amorphous GaZnO_x (Ga/Zn = 5/1), Ga atom (neighbours O at 1.79, 1.84, 1.89 and 1.92 Å; nearest metal Ga at 3.01 Å; 4.45 Å from the defect) at an O vacancy holding one H (charge 0; as H on metal; the missing O was bonded to 3 Ga; nearest metals Ga at 1.7 Å, Ga at 1.8 Å, Ga at 2.4 Å, Ga at 3.4 Å and Ga at 3.7 Å) by HSE06 on r2SCAN geometries (remark: a learned potential made the glass; this form is never the stable one in HSE06) => spin-up minus spin-down s-electron count in the atomic PAW sphere 0.001 electrons, p-orbital spin population in the atom's PAW sphere 0.002 electrons, on-site d spin population (PAW sphere) 0.001 electrons
PCl3 adsorbed at the fluorinated (-111) face of monoclinic HfO2, 18.3 F per square nanometre, not dissociated, surface concentration 0.76E14 cm-2 by r2SCAN+rVV10 (remark: the surface is metastable, as it has a lower form) => length of the shortest adsorbate-to-surface P-Hf bond 3.28 angstrom, largest change in d(P–Cl) from the free to the adsorbed molecule -0.028 angstrom
otherwise hydrogen-covered silicon (001)-(2×1) surface with SB steps in the rebonded configuration, reaction Ga(CH3)3(g) → Ga(CH3)2* + CH3* (dissociative adsorption) at two neighbouring rebonded atoms at a step's foot (bare Si and bare Si), slab model with a 4.73 nm² lateral cell by r2SCAN+rVV10 => length of the newly formed Ga-Si bond in the product 2.40 angstrom, length of the newly formed C-Si bond in the product 1.89 angstrom
amorphous Al2O3 with 7.2 F per nm², reaction Al(CH3)* + F* + Al(CH3)3(g) → Al(CH3)2* + AlF(CH3)2(g) at a top Al atom (originally bonded to 2 O and 2 F), 1.11 nm² cell by r2SCAN+rVV10 (remark: not checked against measurements; a state may be metastable; one patch of a glass that a learned potential made; the surface is metastable, as it has a lower form) => ΔE of ligand uptake 0.32 eV
Ta at the Σ11 (332)[1-10] symmetric tilt grain boundary in bcc Mo, substituting for Mo 3.8 Å from the boundary plane, one solute atom per 0.93 nm² by r²SCAN (remark: this method missed its lab check) => ΔE_seg (bulk Mo substitutional reference, negative = exothermic segregation) 0.05 eV
GaAs (space group F-43m), Ge on Ga's site at the intrinsic stacking fault on (111), charge +1, relative to its site in the bulk on the polar fault's lower-energy side by PBEsol on rescaled r2SCAN geometries (VASP) (remark: not checked against measurements; uncertain by about 0.005 eV from the potential step across the fault) => segregation energy in a hexagonally stacked layer 0.4 Å from the fault centre towards the cation face -0.006 eV, segregation energy E_seg (negative if favourable) in locally hexagonal stacking, 2.9 Å from the fault centre on the anion-face side 0.001 eV, segregation energy in a cubic-stacked layer 3.7 Å from the fault centre towards the cation face -0.005 eV
cyclo-CH2CH2CH2CH2CH2CH_ads at the N/Ti-terminated TiN(100) surface by r2SCAN+rVV10//rev-vdW-DF2 (remark: the same calculation in rev-vdW-DF2 missed its lab check) => E_f (vs. CH4(g), H2(g)) 4.51 eV
titanium at the coincidence-lattice interface of molybdenum (110) with the tantalum-terminated (0001) face of WC-type TaN, solute replacing the most open Mo atom, one per 1.05 nm², 15:14 surface-cell coincidence, 0.4° rotation, strain on TaN 1.4% and -0.7% by r²SCAN (remark: not checked against measurements; an idealized interface, with no sites tried inside the TaN) => ΔE_seg (bulk Mo substitutional reference, negative = exothermic segregation) 0.28 eV
amorphous WO3 with an OH density of 4.1 nm⁻², as a model of native W oxide, HfCl4 adsorbed on a full inhibitor layer of (dimethylamino)trimethylsilane (bound by SiMe3(NMe2) + H* → SiC3H9* + C2H7N; 2.7 per nm²), 1.46 nm² of surface per supercell by rev-vdW-DF2//r2SCAN+rVV10 (remark: not checked against measurements; one patch of a glass that a learned potential made) => E_ads of the molecule (negative = bound) -0.35 eV
regular Si-Si bond with added S near the interface of nitrided SiO2 on Si(001), z = 1.2 Å into Si, with z = 0 at interface 1 by HSE06 (remark: one site in one model; shallow levels aren't counted) => charge state stable for all Fermi levels in the Si band gap 0.00 e
polar orthorhombic (Pca21) HfO2 with Al on 12.5% of the cation sites and compensating vacancies on 3.12% of the O sites, with the dopants clustered on neighbouring sites, stress-free, Hf28Al4O62 cell, lowest unconstrained path found for polarization reversal in 32 formula units by r²SCAN (remark: not checked against measurements) => switching barrier E_b 42.2 meV per formula unit
amorphous mixed oxide of indium, gallium and zinc in the atomic proportions 2:1:1, O atom (bonded to 2 In and 1 Ga; 2.91 Å from the defect) at an O vacancy (charge 0; the missing O was bonded to 1 In, 1 Ga and 1 Zn; nearest metals Ga at 1.5 Å, In at 1.9 Å, Zn at 2.5 Å, Ga at 3.4 Å and Zn at 3.5 Å) by HSE06 on r2SCAN geometries (remark: such values missed their lab check; a learned potential made the glass) => ¹⁷O quadrupole coupling C_Q (eQV_zz/h) 3.45 MHz